Ti2HfSiC4 [#156] by SevenNet-0 (machine-learned potential) (remark: doubtful: it relaxed to a cell whose proportions differ from the given one's by over 8%) → volume 13 Å³/atom
ScK2SbTe3S [#6], uniaxially strained by +1.2% along [001] by r²SCAN → volume 32 Å³/atom
Mo2STe3 [#164] by rVV10 → formation enthalpy -0.3 eV atom⁻¹
SnPbIn2KRb [#44] by BLYP (remark: doubtful) → mean density of states in a window of roughly ±0.4 eV centred on EF 0.390 states/eV per atom
PtGeSe [#29] by GGA-PBEsol (remark: without LO-TO splitting) → maximum zone-center phonon frequency (no LO-TO splitting) 257 1/cm
β-InSe [P63/mmc], -1% uniaxial strain along [1-100] by r2SCAN+D3(BJ)-ATM → strain energy 0.561 meV per atom, tension-positive uniaxial stress -0.604 GPa
Al2Ga3InSb6 [#156] by PET-OMat-S (machine-learned potential) → lowest zone-centre optic mode frequency (negative when imaginary) 25.94 1/cm, average lattice thermal conductivity at 300 K 9.605 W/(m K), basal-plane (⊥ c) lattice thermal conductivity at T = 300 K 10.58 W/(m K), c-axis lattice thermal conductivity at 300 K 7.654 W/(m K), lattice thermal conductivity (κxx + κyy + κzz)/3 at 300 K with one isotope per element 9.708 W/(m K)
Lu2Ti2O7 [C2/m], -1.5% uniaxial strain along [001] by HSE06+BSE (remark: doubtful) → Eb (lowest direct exciton) 1.083 eV, energy of the lowest optically active exciton 4.642 eV, refractive index at λ = 589 nm from the Bethe–Salpeter equation 2.080